According to HISS, the F interstitial complexed with the H interstitial in IGZO (InGaZnO4) (P2/m) (with its cations ordered, net spin 2 μB at charge +2 and 1 μB at charge +1) (remark: the same atoms are lower as another defect; this method missed its lab check) has a (2+/+) CTL above the VBM of 0.55 eV and a (2+/+) CTL below the CBM of 3.50 eV.